First-principles data

Formula, Space group, Case, Method, Remark, Result
rhombohedral ZrTi₄Se₈, "R-3m, #166", -, r²SCAN + SOC, -, magnetic anisotropy constant -0.014 MJ/m³; magnetic anisotropy energy -0.0061 meV per magnetic atom
orthorhombic Mg₅IrAu₂, "Pbam, #55", -, r²SCAN, -, quadrupole coupling size (Au) 268 MHz; highest NQR line (Au) 134 MHz
enargite-type Cu₃PS₄, -, on the r2SCAN structure, G₀W₀@PBE, -, calculated least direct gap 2.18 eV
CuBe2GaS4, I-42m, electrons, HSE06 + SOC, -, highest power factor over relaxation time (300 K) 12 ×10¹⁰ W/(m K² s); highest power factor over relaxation time (600 K) 35 ×10¹⁰ W/(m K² s); highest power factor over relaxation time (900 K) 64 ×10¹⁰ W/(m K² s)
orthorhombic MnSbO₄, "Cmmm, #65", -, r²SCAN+U+rVV10 shifted to the HSE06 gap, -, onset of direct absorption at 10 per μm 3.52 eV
tetragonal Cu₂HgS, "I-42d, #122", -, r²SCAN, -, quadrupole coupling size (Hg) 31.7 MHz; highest NQR line (Hg) 15.9 MHz
Bi(0001) on Si-ended CoSi(111) (FeSi structure), -, -, r²SCAN+rVV10, -, work of adhesion (at most twice the metal's surface energy) 0.71 J/m²
TiSi₂(010) [Cmcm]/spinel MgIn₂S₄(100) contact, -, -, r²SCAN+rVV10 with HSE06 band edges, this method failed a lab check: a barrier's change between two metals on one substrate, electron barrier 0.09 eV; hole barrier 2.63 eV
tetragonal LaPtSi₃, "I4mm, #107", -, r²SCAN, -, field gradient Vzz (Pt) -3.28 ×10²¹ V/m²; field gradient's asymmetry (Pt) 0.00
orthorhombic Mn₂ZnGa, "Pmmn, #59", -, r²SCAN, -, states at the Fermi level per eV per atom of its element (Mn 3d) 0.72; states at the Fermi level per eV per atom of its element (Zn 3d) 0.016; states at the Fermi level per eV per atom of its element (Ga 4s) 0.022; states at the Fermi level per eV per atom of its element (Ga 4p) 0.24
monoclinic Tl₂Ni(SeO₃)₂, "C2/m, #12", -, HSE06, -, sizes of the largest moments within atomic spheres (Ni) 1.68 μB
Lu2ZrO5, Cmcm, "Hf on Lu's site, in the growth that favours it most", r²SCAN with HSE06 band edges, -, formation energy with Fermi level at valence band top (charge 0) 0.91 eV
trigonal InRhIrO₆, "P-31c, #163", 193Ir Mössbauer parameters, r²SCAN, -, isomer shift against Ir metal (Ir) 0.10 mm/s; quadrupole splitting (Ir) 1.29 mm/s; field gradient Vzz (Ir) 8.40 ×10²¹ V/m²; field gradient's asymmetry (Ir) 0.00
monoclinic VFe₂Ni₆, "C2/m, #12", -, r²SCAN + SOC, -, "orbital moments (spins along b, Fe) 0.051 μB; orbital moments (spins along [1 0 0.32], V) -0.014 μB; orbital moments (spins along [1 0 0.32], Fe) 0.052 μB"
L10 NbIr, -, -, r²SCAN, -, field gradient Vzz (Ir) 7.12 ×10²¹ V/m²; field gradient's asymmetry (Ir) 0.00
Ba6GeP2, C2/m, -, r²SCAN+rVV10, -, magnetic moment 0.00 μB per atom
rhombohedral SrCa₂WO₆, "R3, #146", -, r²SCAN, -, rms displacement along one axis at 298 K (Sr) 0.088 Å; rms displacement along one axis at 298 K (Ca) 0.087 Å; rms displacement along one axis at 298 K (W) 0.066 Å; rms displacement along one axis at 298 K (O) 0.094 Å
Mg3SeS2, Cc, -, r²SCAN, signs depend on the cell's orientation, Pockels coefficient (r33) -0.16 pm/V; Pockels coefficient (r21) -0.14 pm/V; Pockels coefficient (r62) -0.14 pm/V; Pockels coefficient (r11) 0.12 pm/V; Pockels coefficient (r13) 0.10 pm/V; Pockels coefficient (r23) 0.09 pm/V
rhombohedral In₆MoO₁₂, "R-3, #148", "niobium substituting for molybdenum, in the growth that favours it most", r²SCAN with HSE06 band edges, -, formation energy with Fermi level in mid gap 0.77 eV
orthorhombic MgIrGe₂, "Cmcm, #63", -, r²SCAN, -, quadrupole coupling size (Ir) 130 MHz; highest NQR line (Ir) 66.6 MHz
hexagonal MgTa₃B₈, "P6/mmm, #191", -, r²SCAN, -, width of hyperbolic range 0.00 eV
Pm-3m Ca3PN(110) on I4mm Pb2ZrTiO6(100) [perovskite (110)], -, -, r²SCAN+rVV10, -, work of separation 1.14 J/m²; interface dipole -0.70 eV
tetragonal Hf₂Ir, "I4/mcm, #140", -, r²SCAN, -, quadrupole coupling size (Ir) 243 MHz; highest NQR line (Ir) 122 MHz
P63/mmc MoTe2(0001) on Fm-3m PbSe(100), -, -, r²SCAN+rVV10 with HSE06 band edges, this method missed its lab check, conduction offset (film less substrate) 0.39 eV